Relaxed structures from a DFT study of the W adatom on Si/W-terminated C11b WSi2(103)

They can include metastable forms and reference structures, such as a clean host or a free molecule. Learned potentials proposed many of the starting structures, and made any amorphous part.

A slab (Si70W36), relaxed in r2SCAN with the first 42 atoms held:
106
Lattice="11.2399 -6.1991 0 0 12.3981 0 0 0 23" pbc="T T F"
W 6.423 -2.416 6.509
W 9.634 -2.416 6.509
Si 1.606 -0.357 6.5
Si 4.817 -0.357 6.5
Si 8.028 -0.357 6.5
Si 0 1.724 6.518
Si 3.211 1.724 6.518
Si 6.423 1.724 6.518
Si 9.634 1.724 6.518
W 1.606 3.783 6.509
W 4.817 3.783 6.509
W 8.028 3.783 6.509
Si 0 5.842 6.5
Si 3.211 5.842 6.5
Si 6.423 5.842 6.5
Si 9.634 5.842 6.5
Si 1.606 7.923 6.518
Si 4.817 7.923 6.518
Si 8.028 7.923 6.518
W 0 9.982 6.509
W 3.211 9.982 6.509
W 9.634 -4.912 8.53
Si 8.028 -2.853 8.521
Si 3.211 -0.772 8.54
Si 6.423 -0.772 8.54
Si 9.634 -0.772 8.54
W 1.606 1.287 8.53
W 4.817 1.287 8.53
W 8.028 1.287 8.53
Si 0 3.346 8.521
Si 3.211 3.346 8.521
Si 6.423 3.346 8.521
Si 9.634 3.346 8.521
Si 1.606 5.427 8.54
Si 4.817 5.427 8.54
Si 8.028 5.427 8.54
W 0 7.486 8.53
W 3.211 7.486 8.53
W 6.423 7.486 8.53
Si 1.606 9.545 8.521
Si 4.817 9.545 8.521
Si 0 11.627 8.54
W 8.024 -1.189 10.543
W 6.427 5.011 10.543
W 1.606 11.206 10.543
Si 6.417 -3.255 10.589
Si 9.62 -3.246 10.556
W 4.811 -1.201 10.556
W 11.238 -1.202 10.554
Si 0.008 0.857 10.554
Si 3.204 0.857 10.554
Si 6.42 0.872 10.554
Si 9.642 0.867 10.567
Si 1.605 2.931 10.553
Si 8.034 2.945 10.588
Si 11.237 2.937 10.573
Si 4.831 2.953 10.556
W 3.213 4.997 10.554
W 9.64 4.998 10.556
Si 1.606 7.058 10.561
Si 4.809 7.066 10.567
Si 8.031 7.071 10.554
Si 3.214 9.136 10.573
W 11.213 -3.691 12.534
W 3.239 2.508 12.534
W 8.049 -3.648 12.63
Si 3.171 -1.629 12.604
Si 6.415 -1.59 12.582
Si 9.643 -1.595 12.591
Si 1.606 0.458 12.627
Si 4.816 0.462 12.579
Si 8.024 0.47 12.586
W 9.64 2.543 12.631
W 6.402 2.551 12.63
Si 1.606 4.557 12.582
Si 4.808 4.605 12.591
Si 8.037 4.609 12.582
Si 0.013 6.617 12.617
Si 3.198 6.617 12.617
Si 6.427 6.669 12.586
Si 9.635 6.661 12.579
W 1.606 8.701 12.555
W 4.811 8.743 12.631
Si 0.04 10.769 12.604
W 0.035 0.047 14.54
W 3.176 0.048 14.54
W 6.411 0.049 14.491
W 9.611 0.055 14.483
W 1.606 6.066 14.524
W 8.041 6.248 14.491
W 4.84 6.254 14.483
Si 4.836 -1.9 14.564
Si 7.997 -1.9 14.566
W 1.606 2.711 14.605
Si 6.453 4.3 14.565
Si 9.616 4.298 14.565
Si 1.607 10.31 14.643
Si 9.687 -4.176 14.688
Si 4.765 2.023 14.688
Si 8 2.08 14.673
Si 0.137 8.197 14.678
Si 3.073 8.198 14.678
Si 6.452 8.279 14.673
Si 10.943 -1.937 14.897
Si 3.507 4.263 14.898
Si 1.605 0.845 16.288

A slab (Si70W36), relaxed in r2SCAN with the first 42 atoms held:
106
Lattice="11.2399 -6.1991 0 0 12.3981 0 0 0 23" pbc="T T F"
W 6.423 -2.416 6.509
W 9.634 -2.416 6.509
Si 1.606 -0.357 6.5
Si 4.817 -0.357 6.5
Si 8.028 -0.357 6.5
Si 0 1.724 6.518
Si 3.211 1.724 6.518
Si 6.423 1.724 6.518
Si 9.634 1.724 6.518
W 1.606 3.783 6.509
W 4.817 3.783 6.509
W 8.028 3.783 6.509
Si 0 5.842 6.5
Si 3.211 5.842 6.5
Si 6.423 5.842 6.5
Si 9.634 5.842 6.5
Si 1.606 7.923 6.518
Si 4.817 7.923 6.518
Si 8.028 7.923 6.518
W 0 9.982 6.509
W 3.211 9.982 6.509
W 9.634 -4.912 8.53
Si 8.028 -2.853 8.521
Si 3.211 -0.772 8.54
Si 6.423 -0.772 8.54
Si 9.634 -0.772 8.54
W 1.606 1.287 8.53
W 4.817 1.287 8.53
W 8.028 1.287 8.53
Si 0 3.346 8.521
Si 3.211 3.346 8.521
Si 6.423 3.346 8.521
Si 9.634 3.346 8.521
Si 1.606 5.427 8.54
Si 4.817 5.427 8.54
Si 8.028 5.427 8.54
W 0 7.486 8.53
W 3.211 7.486 8.53
W 6.423 7.486 8.53
Si 1.606 9.545 8.521
Si 4.817 9.545 8.521
Si 0 11.627 8.54
W 4.813 -1.203 10.539
W 8.023 -1.19 10.544
Si 3.209 0.859 10.538
Si 4.841 2.956 10.541
W 6.428 5.006 10.541
W 9.641 4.998 10.549
W 1.601 11.201 10.543
Si 11.237 -5.33 10.552
Si 6.414 -3.255 10.575
Si 9.632 -3.245 10.572
Si 6.424 0.869 10.558
Si 9.638 0.865 10.575
Si 1.597 2.943 10.558
Si 8.034 2.939 10.59
W 0.003 5.004 10.553
W 3.217 5 10.557
Si 1.604 7.056 10.575
Si 4.813 7.067 10.565
Si 8.037 7.071 10.556
Si 0.001 9.133 10.587
Si 3.206 9.134 10.579
W 3.233 2.508 12.503
W 11.224 -3.688 12.567
W 8.022 -3.649 12.601
Si 3.182 -1.62 12.582
Si 6.409 -1.591 12.581
Si 9.642 -1.618 12.61
Si 4.806 0.45 12.559
Si 1.596 0.493 12.576
Si 8.021 0.459 12.609
W 6.388 2.547 12.622
W 9.637 2.542 12.637
Si 1.611 4.536 12.637
Si 4.815 4.601 12.594
Si 8.033 4.589 12.586
Si 0.011 6.612 12.633
Si 3.205 6.617 12.627
Si 9.655 6.641 12.586
Si 6.431 6.665 12.567
W 1.609 8.712 12.602
W 4.823 8.742 12.614
Si 0.029 10.787 12.601
W 3.159 0.049 14.47
W 9.611 0 14.5
W 0.102 0.14 14.54
W 6.348 0.057 14.488
W 1.644 6.114 14.528
W 8.021 6.224 14.464
W 4.875 6.259 14.496
Si 9.564 -4.202 14.606
Si 4.786 -1.94 14.561
Si 7.942 -1.889 14.572
Si 6.442 4.248 14.599
Si 9.684 4.324 14.558
Si 1.596 10.419 14.601
Si 11.122 -2.05 14.732
Si 4.685 2.03 14.725
Si 7.99 2.039 14.681
W 1.928 2.474 14.743
Si 0.075 8.165 14.701
Si 3.176 8.223 14.661
Si 6.475 8.289 14.684
Si 3.524 4.324 14.991
Si 11.215 -4.059 16.273

A slab (Si70W36), relaxed in r2SCAN with the first 42 atoms held:
106
Lattice="11.2399 -6.1991 0 0 12.3981 0 0 0 23" pbc="T T F"
W 6.423 -2.416 6.509
W 9.634 -2.416 6.509
Si 1.606 -0.357 6.5
Si 4.817 -0.357 6.5
Si 8.028 -0.357 6.5
Si 0 1.724 6.518
Si 3.211 1.724 6.518
Si 6.423 1.724 6.518
Si 9.634 1.724 6.518
W 1.606 3.783 6.509
W 4.817 3.783 6.509
W 8.028 3.783 6.509
Si 0 5.842 6.5
Si 3.211 5.842 6.5
Si 6.423 5.842 6.5
Si 9.634 5.842 6.5
Si 1.606 7.923 6.518
Si 4.817 7.923 6.518
Si 8.028 7.923 6.518
W 0 9.982 6.509
W 3.211 9.982 6.509
W 9.634 -4.912 8.53
Si 8.028 -2.853 8.521
Si 3.211 -0.772 8.54
Si 6.423 -0.772 8.54
Si 9.634 -0.772 8.54
W 1.606 1.287 8.53
W 4.817 1.287 8.53
W 8.028 1.287 8.53
Si 0 3.346 8.521
Si 3.211 3.346 8.521
Si 6.423 3.346 8.521
Si 9.634 3.346 8.521
Si 1.606 5.427 8.54
Si 4.817 5.427 8.54
Si 8.028 5.427 8.54
W 0 7.486 8.53
W 3.211 7.486 8.53
W 6.423 7.486 8.53
Si 1.606 9.545 8.521
Si 4.817 9.545 8.521
Si 0 11.627 8.54
W 4.824 -1.203 10.544
W 8.034 -1.211 10.544
W 11.237 -1.188 10.53
Si 1.64 2.942 10.548
W 3.202 5 10.536
W 6.418 5.004 10.546
Si 6.427 -3.272 10.606
Si 9.61 -3.274 10.589
Si 0.015 0.885 10.558
Si 3.208 0.861 10.583
Si 6.429 0.859 10.559
Si 9.63 0.867 10.565
Si 4.821 2.936 10.576
Si 8.024 2.938 10.576
W 9.621 5.019 10.559
Si 1.609 7.069 10.564
Si 4.81 7.066 10.57
Si 8.023 7.075 10.586
Si -0.001 9.119 10.562
Si 3.221 9.139 10.579
W 1.619 11.208 10.551
Si 0.012 10.777 12.364
W 0.041 2.528 12.513
Si 3.226 -1.613 12.603
Si 6.454 -1.639 12.595
Si 9.645 -1.647 12.615
Si 4.825 0.435 12.582
Si 8.061 0.444 12.562
Si 11.238 0.46 12.566
W 3.224 2.513 12.586
W 6.434 2.512 12.573
W 9.642 2.549 12.606
Si 1.589 4.56 12.608
Si 4.765 4.57 12.577
Si 7.999 4.568 12.605
Si 6.374 6.635 12.616
Si 3.167 6.652 12.573
W 4.808 8.711 12.589
W 1.595 8.751 12.609
W 8.05 -3.693 12.651
Si 9.558 6.586 12.683
Si 1.57 0.447 12.806
W 3.322 -0.001 14.548
W 6.453 0.017 14.459
W 9.711 0.011 14.475
W 1.511 6.178 14.483
W 4.721 6.182 14.491
W 7.919 6.17 14.544
Si 6.241 4.215 14.578
W 10.808 -4.842 14.664
Si 11.14 -2.102 14.695
Si 5.025 -2.015 14.667
Si 8.084 -1.85 14.73
Si 8.048 1.894 14.675
Si 4.9 2.029 14.689
Si 3.064 4.217 14.676
W 11.202 4.686 14.676
Si 3.144 8.078 14.722
Si 0.008 8.312 14.747
Si 6.176 8.162 14.821
Si 2.032 2.105 14.931
Si 8.94 3.959 15.041
Si 2.264 10.169 14.997
Si 8.595 -3.942 15.443

A slab (Si70W36), relaxed in r2SCAN with the first 42 atoms held:
106
Lattice="11.2399 -6.1991 0 0 12.3981 0 0 0 23" pbc="T T F"
W 6.423 -2.416 6.509
W 9.634 -2.416 6.509
Si 1.606 -0.357 6.5
Si 4.817 -0.357 6.5
Si 8.028 -0.357 6.5
Si 0 1.724 6.518
Si 3.211 1.724 6.518
Si 6.423 1.724 6.518
Si 9.634 1.724 6.518
W 1.606 3.783 6.509
W 4.817 3.783 6.509
W 8.028 3.783 6.509
Si 0 5.842 6.5
Si 3.211 5.842 6.5
Si 6.423 5.842 6.5
Si 9.634 5.842 6.5
Si 1.606 7.923 6.518
Si 4.817 7.923 6.518
Si 8.028 7.923 6.518
W 0 9.982 6.509
W 3.211 9.982 6.509
W 9.634 -4.912 8.53
Si 8.028 -2.853 8.521
Si 3.211 -0.772 8.54
Si 6.423 -0.772 8.54
Si 9.634 -0.772 8.54
W 1.606 1.287 8.53
W 4.817 1.287 8.53
W 8.028 1.287 8.53
Si 0 3.346 8.521
Si 3.211 3.346 8.521
Si 6.423 3.346 8.521
Si 9.634 3.346 8.521
Si 1.606 5.427 8.54
Si 4.817 5.427 8.54
Si 8.028 5.427 8.54
W 0 7.486 8.53
W 3.211 7.486 8.53
W 6.423 7.486 8.53
Si 1.606 9.545 8.521
Si 4.817 9.545 8.521
Si 0 11.627 8.54
W 4.816 -1.199 10.549
W 8.029 -1.201 10.542
W 0.002 5.006 10.539
W 6.421 5.006 10.539
W 9.633 4.998 10.542
W 1.607 11.199 10.549
Si 11.235 -5.336 10.556
Si 6.422 -3.256 10.576
Si 9.634 -3.258 10.566
Si 3.211 0.866 10.551
Si 6.427 0.863 10.556
Si 9.628 0.868 10.552
Si 1.586 2.938 10.576
Si 4.837 2.938 10.576
Si 8.029 2.941 10.566
W 3.211 4.999 10.556
Si 1.607 7.068 10.562
Si 4.815 7.068 10.562
Si 8.034 7.067 10.552
Si 0.001 9.143 10.576
Si 3.211 9.142 10.591
W 8.04 -3.679 12.591
W 11.232 -3.674 12.577
Si 3.211 -1.579 12.593
Si 6.432 -1.616 12.598
Si 9.64 -1.631 12.591
Si 8.036 0.43 12.592
Si 1.589 0.461 12.59
Si 4.834 0.461 12.59
Si 11.203 0.457 12.563
W 6.43 2.525 12.577
W 9.623 2.52 12.591
W 3.211 2.582 12.62
Si 1.625 4.589 12.599
Si 4.797 4.588 12.599
Si 8.023 4.568 12.591
Si 11.23 4.583 12.598
Si 9.626 6.629 12.592
Si 3.211 6.656 12.605
Si 6.459 6.656 12.563
W 1.602 8.733 12.642
W 4.821 8.733 12.642
W 11.226 -6.173 14.485
W 6.437 0.026 14.485
W 9.657 -0.035 14.491
W 3.211 0.098 14.479
W 1.582 6.215 14.495
W 4.841 6.215 14.495
W 8.006 6.164 14.492
Si 8.032 -2.003 14.621
Si 4.791 -1.897 14.578
Si 0.099 4.204 14.586
Si 6.324 4.205 14.585
Si 9.631 4.196 14.621
Si 1.632 10.501 14.578
Si 9.581 -4.205 14.685
Si 8.082 1.994 14.685
Si 11.148 2.045 14.66
Si 1.489 2.068 14.703
Si 4.933 2.068 14.702
Si 6.514 8.244 14.66
Si 3.211 8.318 14.68
W 3.211 4.043 14.861
Si 3.211 6.521 16.333

A slab (Si70W36), relaxed in r2SCAN with the first 42 atoms held:
106
Lattice="11.2399 -6.1991 0 0 12.3981 0 0 0 23" pbc="T T F"
W 6.423 -2.416 6.509
W 9.634 -2.416 6.509
Si 1.606 -0.357 6.5
Si 4.817 -0.357 6.5
Si 8.028 -0.357 6.5
Si 0 1.724 6.518
Si 3.211 1.724 6.518
Si 6.423 1.724 6.518
Si 9.634 1.724 6.518
W 1.606 3.783 6.509
W 4.817 3.783 6.509
W 8.028 3.783 6.509
Si 0 5.842 6.5
Si 3.211 5.842 6.5
Si 6.423 5.842 6.5
Si 9.634 5.842 6.5
Si 1.606 7.923 6.518
Si 4.817 7.923 6.518
Si 8.028 7.923 6.518
W 0 9.982 6.509
W 3.211 9.982 6.509
W 9.634 -4.912 8.53
Si 8.028 -2.853 8.521
Si 3.211 -0.772 8.54
Si 6.423 -0.772 8.54
Si 9.634 -0.772 8.54
W 1.606 1.287 8.53
W 4.817 1.287 8.53
W 8.028 1.287 8.53
Si 0 3.346 8.521
Si 3.211 3.346 8.521
Si 6.423 3.346 8.521
Si 9.634 3.346 8.521
Si 1.606 5.427 8.54
Si 4.817 5.427 8.54
Si 8.028 5.427 8.54
W 0 7.486 8.53
W 3.211 7.486 8.53
W 6.423 7.486 8.53
Si 1.606 9.545 8.521
Si 4.817 9.545 8.521
Si 0 11.627 8.54
W 8.025 -1.189 10.543
W 6.427 5.01 10.543
W 1.606 11.206 10.543
Si 6.417 -3.255 10.588
Si 9.62 -3.247 10.556
W 4.811 -1.201 10.556
W 11.238 -1.202 10.554
Si 0.008 0.857 10.555
Si 3.204 0.857 10.555
Si 6.42 0.872 10.554
Si 9.642 0.867 10.567
Si 1.606 2.931 10.554
Si 8.034 2.945 10.588
Si 11.237 2.937 10.573
Si 4.831 2.953 10.556
W 3.213 4.997 10.554
W 9.64 4.998 10.556
Si 1.606 7.058 10.561
Si 4.809 7.066 10.567
Si 8.031 7.071 10.554
Si 3.214 9.136 10.573
W 11.212 -3.691 12.534
W 3.239 2.508 12.534
W 8.049 -3.648 12.631
Si 3.171 -1.629 12.604
Si 6.415 -1.59 12.582
Si 9.643 -1.594 12.591
Si 1.606 0.459 12.627
Si 4.816 0.462 12.579
Si 8.024 0.47 12.585
W 9.64 2.544 12.631
W 6.402 2.551 12.63
Si 1.606 4.557 12.581
Si 4.808 4.605 12.591
Si 8.037 4.609 12.582
Si 0.013 6.617 12.617
Si 3.198 6.617 12.617
Si 6.427 6.669 12.586
Si 9.635 6.66 12.58
W 1.606 8.701 12.555
W 4.811 8.743 12.631
Si 0.04 10.769 12.604
W 0.036 0.047 14.54
W 3.176 0.047 14.54
W 6.411 0.049 14.491
W 9.611 0.056 14.483
W 1.605 6.066 14.524
W 8.04 6.248 14.491
W 4.839 6.255 14.483
Si 4.836 -1.9 14.565
Si 7.998 -1.9 14.565
W 1.605 2.711 14.605
Si 6.453 4.299 14.565
Si 9.615 4.299 14.565
Si 1.606 10.31 14.643
Si 9.687 -4.176 14.688
Si 4.765 2.023 14.688
Si 8.001 2.08 14.673
Si 0.138 8.198 14.677
Si 3.073 8.198 14.678
Si 6.45 8.279 14.673
Si 10.943 -1.936 14.898
Si 3.507 4.263 14.897
Si 1.606 0.846 16.288

A slab (Si70W36), relaxed in r2SCAN with the first 42 atoms held:
106
Lattice="11.2399 -6.1991 0 0 12.3981 0 0 0 23" pbc="T T F"
W 6.423 -2.416 6.509
W 9.634 -2.416 6.509
Si 1.606 -0.357 6.5
Si 4.817 -0.357 6.5
Si 8.028 -0.357 6.5
Si 0 1.724 6.518
Si 3.211 1.724 6.518
Si 6.423 1.724 6.518
Si 9.634 1.724 6.518
W 1.606 3.783 6.509
W 4.817 3.783 6.509
W 8.028 3.783 6.509
Si 0 5.842 6.5
Si 3.211 5.842 6.5
Si 6.423 5.842 6.5
Si 9.634 5.842 6.5
Si 1.606 7.923 6.518
Si 4.817 7.923 6.518
Si 8.028 7.923 6.518
W 0 9.982 6.509
W 3.211 9.982 6.509
W 9.634 -4.912 8.53
Si 8.028 -2.853 8.521
Si 3.211 -0.772 8.54
Si 6.423 -0.772 8.54
Si 9.634 -0.772 8.54
W 1.606 1.287 8.53
W 4.817 1.287 8.53
W 8.028 1.287 8.53
Si 0 3.346 8.521
Si 3.211 3.346 8.521
Si 6.423 3.346 8.521
Si 9.634 3.346 8.521
Si 1.606 5.427 8.54
Si 4.817 5.427 8.54
Si 8.028 5.427 8.54
W 0 7.486 8.53
W 3.211 7.486 8.53
W 6.423 7.486 8.53
Si 1.606 9.545 8.521
Si 4.817 9.545 8.521
Si 0 11.627 8.54
W 8.033 -1.19 10.547
Si 3.198 0.852 10.544
W 9.63 4.997 10.537
Si 8.038 7.077 10.549
W 1.594 11.201 10.544
Si 6.425 -3.251 10.587
Si 9.661 -3.256 10.587
W 4.815 -1.199 10.552
Si 0.001 0.864 10.562
Si 6.426 0.869 10.563
Si 9.645 0.857 10.569
Si 1.598 2.932 10.556
Si 8.032 2.941 10.583
Si 11.237 2.932 10.563
Si 4.851 2.952 10.56
W 0.019 5 10.554
W 3.225 5.009 10.56
W 6.418 5.005 10.554
Si 1.611 7.056 10.566
Si 4.813 7.075 10.569
Si 3.21 9.145 10.572
W 3.225 2.51 12.465
W 11.22 -3.697 12.583
W 8.028 -3.649 12.595
Si 3.143 -1.577 12.587
Si 6.416 -1.563 12.584
Si 9.657 -1.63 12.612
Si 1.542 0.472 12.622
Si 4.782 0.471 12.589
Si 8.041 0.457 12.602
W 9.632 2.513 12.593
Si 11.237 4.537 12.589
Si 1.645 4.556 12.613
Si 4.752 4.609 12.646
Si 8.038 4.598 12.584
Si 0.023 6.598 12.623
Si 9.648 6.645 12.57
Si 3.217 6.656 12.633
Si 6.448 6.694 12.559
W 1.597 8.705 12.557
W 4.801 8.782 12.635
W 6.399 2.566 12.675
Si 4.765 -1.806 14.531
W 9.649 -0.019 14.495
W 3.077 0.139 14.521
W 6.399 0.108 14.471
Si 6.385 4.378 14.549
W 1.683 6.143 14.548
W 8.052 6.261 14.46
W 4.894 6.399 14.526
Si 7.943 -1.913 14.577
Si 4.662 2.137 14.612
Si 9.502 4.174 14.629
W 11.173 6.075 14.559
Si 0.053 8.177 14.64
Si 3.097 8.327 14.644
Si 1.629 10.344 14.589
Si 9.752 -4.213 14.656
Si 11.166 -2.074 14.738
Si 8.119 2.063 14.692
Si 6.519 8.356 14.662
W 2.317 3.204 14.814
Si 1.195 1.397 15.899
Si 3.623 4.876 15.857

A slab (Si120W61), relaxed in r2SCAN with the first 72 atoms held:
181
Lattice="9.6342 -12.3981 0 9.6342 12.3981 0 0 0 23" pbc="T T F"
Si 9.634 -10.674 6.518
W 8.028 -8.615 6.509
W 11.24 -8.615 6.509
Si 6.423 -6.556 6.5
Si 9.634 -6.556 6.5
Si 12.846 -6.556 6.5
Si 4.817 -4.475 6.518
Si 8.028 -4.475 6.518
Si 11.24 -4.475 6.518
Si 14.451 -4.475 6.518
W 3.211 -2.416 6.509
W 6.423 -2.416 6.509
W 9.634 -2.416 6.509
W 12.846 -2.416 6.509
W 16.057 -2.416 6.509
Si 1.606 -0.357 6.5
Si 4.817 -0.357 6.5
Si 8.028 -0.357 6.5
Si 11.24 -0.357 6.5
Si 14.451 -0.357 6.5
Si 17.663 -0.357 6.5
Si 3.211 1.724 6.518
Si 6.423 1.724 6.518
Si 9.634 1.724 6.518
Si 12.846 1.724 6.518
Si 16.057 1.724 6.518
W 4.817 3.783 6.509
W 8.028 3.783 6.509
W 11.24 3.783 6.509
W 14.451 3.783 6.509
Si 6.423 5.842 6.5
Si 9.634 5.842 6.5
Si 12.846 5.842 6.5
Si 8.028 7.923 6.518
Si 11.24 7.923 6.518
W 9.634 9.982 6.509
Si 9.634 -9.052 8.521
Si 8.028 -6.971 8.54
Si 11.24 -6.971 8.54
W 6.423 -4.912 8.53
W 9.634 -4.912 8.53
W 12.846 -4.912 8.53
Si 4.817 -2.853 8.521
Si 8.028 -2.853 8.521
Si 11.24 -2.853 8.521
Si 14.451 -2.853 8.521
Si 3.211 -0.772 8.54
Si 6.423 -0.772 8.54
Si 9.634 -0.772 8.54
Si 12.846 -0.772 8.54
Si 16.057 -0.772 8.54
W 1.606 1.287 8.53
W 4.817 1.287 8.53
W 8.028 1.287 8.53
W 11.24 1.287 8.53
W 14.451 1.287 8.53
W 17.663 1.287 8.53
Si 3.211 3.346 8.521
Si 6.423 3.346 8.521
Si 9.634 3.346 8.521
Si 12.846 3.346 8.521
Si 16.057 3.346 8.521
Si 4.817 5.427 8.54
Si 8.028 5.427 8.54
Si 11.24 5.427 8.54
Si 14.451 5.427 8.54
W 6.423 7.486 8.53
W 9.634 7.486 8.53
W 12.846 7.486 8.53
Si 8.028 9.545 8.521
Si 11.24 9.545 8.521
Si 9.634 11.627 8.54
W 6.43 -7.394 10.547
W 9.636 -7.399 10.541
W 12.843 -7.395 10.541
W 1.598 -1.196 10.539
W 4.816 -1.202 10.539
W 8.028 -1.191 10.541
W 11.241 -1.196 10.55
W 14.452 -1.196 10.548
W 17.662 -1.196 10.544
Si 3.212 0.859 10.537
W 6.414 4.999 10.545
W 9.635 5.004 10.542
W 12.849 5.006 10.545
Si 9.632 -11.529 10.56
Si 8.043 -9.459 10.594
Si 11.232 -9.466 10.562
Si 4.822 -5.329 10.566
Si 8.026 -5.329 10.557
Si 11.24 -5.326 10.557
Si 14.448 -5.34 10.57
Si 3.213 -3.258 10.579
Si 6.418 -3.252 10.575
Si 9.635 -3.253 10.57
Si 12.845 -3.255 10.574
Si 16.048 -3.262 10.579
Si 6.429 0.868 10.553
Si 9.638 0.868 10.567
Si 12.847 0.869 10.57
Si 16.056 0.87 10.565
Si 4.835 2.949 10.555
Si 8.037 2.943 10.572
Si 11.243 2.941 10.584
Si 14.462 2.942 10.589
Si 8.016 7.062 10.566
Si 11.239 7.067 10.56
Si 9.623 9.133 10.58
Si 11.251 -7.791 12.534
W 3.239 2.536 12.512
W 9.657 -9.887 12.62
Si 8.066 -7.828 12.607
Si 12.839 -5.759 12.595
Si 6.434 -5.749 12.6
Si 9.626 -5.75 12.566
W 8.024 -3.665 12.584
W 11.232 -3.664 12.605
W 14.438 -3.68 12.608
W 4.81 -3.645 12.626
Si 3.189 -1.575 12.57
Si 6.417 -1.605 12.599
Si 9.614 -1.609 12.6
Si 12.861 -1.613 12.602
Si 16.059 -1.614 12.595
Si 8.022 0.448 12.592
Si 11.241 0.436 12.612
Si 14.464 0.449 12.603
Si 17.676 0.449 12.586
Si 1.59 0.474 12.575
Si 4.813 0.46 12.561
W 6.433 2.527 12.587
W 9.636 2.532 12.61
W 12.85 2.535 12.618
W 16.071 2.535 12.623
Si 4.775 4.537 12.646
Si 8.02 4.598 12.575
Si 11.243 4.594 12.591
Si 14.454 4.602 12.589
Si 6.38 6.616 12.621
Si 9.626 6.64 12.593
Si 12.847 6.658 12.595
W 8.004 8.714 12.607
W 11.242 8.73 12.597
Si 9.633 10.757 12.576
W 14.346 -6.306 14.539
W 4.822 -6.151 14.483
W 8.081 -6.198 14.485
W 11.196 -6.203 14.469
W 6.393 0.041 14.475
W 9.612 0.003 14.501
W 12.87 0.007 14.5
W 16.106 0.026 14.494
W 3.128 0.138 14.46
W 8.024 6.225 14.477
W 11.239 6.229 14.491
W 9.623 12.329 14.512
Si 6.394 -8.112 14.555
Si 9.589 -4.113 14.623
Si 1.658 -1.966 14.553
Si 7.972 -1.985 14.616
Si 14.503 -1.972 14.599
Si 17.648 -1.998 14.57
Si 4.72 -1.852 14.552
Si 11.255 -1.936 14.559
Si 4.83 2.096 14.638
Si 6.533 4.201 14.647
Si 9.631 4.266 14.557
Si 12.855 4.27 14.569
Si 8.15 -10.387 14.722
Si 6.498 -4.166 14.681
Si 12.825 -4.21 14.661
Si 15.952 -4.226 14.679
Si 3.195 -4.113 14.676
Si 8.003 2.044 14.659
Si 11.236 2.015 14.666
Si 14.481 2.046 14.663
Si 9.618 8.241 14.655
W 12.272 -8.619 14.767
Si 9.615 -8.24 14.758
Si 10.815 -10.534 15.245
Si 4.684 3.982 16.147
